Q: What does r²SCAN+rVV10 give for H-covered ZrN(100) at a coverage of 7.2 H atoms/nm², starting from the clean surface (0.84 nm² supercell) (remark: a rebuilt layer, which a real surface needn't reach)?
A: The electron work function is 4.15 eV and the change in surface work function compared with the surface before modification is 1.86 eV.